With r2SCAN and r2SCAN+rVV10, we obtain for AlInZnSe4 in I-4 a largest Pockels coefficient of 3.80 pm/V, a largest n3r of 59.0 pm/V and a largest n3r over the permittivity along the field of 6.35 pm/V. With r2SCAN+rVV10, we obtain for Sr2OI2 in Ibam (remark: without LO-TO splitting) a highest zone-center phonon frequency of 456 cm-1. Calculations on holes in Cd(H2PO3)2·H2O in P-1 with HSE06 + SOC yield a Seebeck coefficient at 600 K (doping 1e+18 per cm³) of 780 μV/K, a Seebeck coefficient at 600 K (doping 1e+19 per cm³) of 581 μV/K, a Seebeck coefficient at 600 K (doping 1e+20 per cm³) of 383 μV/K and a Seebeck coefficient at 600 K (doping 1e+21 per cm³) of 189 μV/K. Calculations on electrons in BaTe2F10 in C2/c with HSE06 + SOC yield a Seebeck coefficient at 600 K (doping 1e+18 per cm³) of -678 μV/K, a Seebeck coefficient at 600 K (doping 1e+19 per cm³) of -479 μV/K, a Seebeck coefficient at 600 K (doping 1e+20 per cm³) of -283 μV/K and a Seebeck coefficient at 600 K (doping 1e+21 per cm³) of -98 μV/K. With r2SCAN+rVV10, we obtain for ZnGa2Te4 in I-42m (at 600 K) a frequency below which heat is carried (50%) of 37 cm-1 and a frequency below which heat is carried (90%) of 71 cm-1. Calculations on n-type conduction in ZnPd5Se in P4/mmm with HSE06 + SOC yield a Seebeck coefficient at 600 K (doping 1e+18 per cm³) of 24 μV/K, a Seebeck coefficient at 600 K (doping 1e+19 per cm³) of 24 μV/K, a Seebeck coefficient at 600 K (doping 1e+20 per cm³) of 24 μV/K and a Seebeck coefficient at 600 K (doping 1e+21 per cm³) of 23 μV/K. Calculations on UFeBa2O6 in Fm-3m with r2SCAN+U yield a formation energy of -3.0 eV/atom. With HSE06, we obtain for VGaZnO4 in C2/m an electronic permittivity of 4.02, a refractive index of 2.01, a birefringence of 0.081, a reflectance below the gap of 0.112 and an electronic polarisability of 8.83 Å³ per formula unit.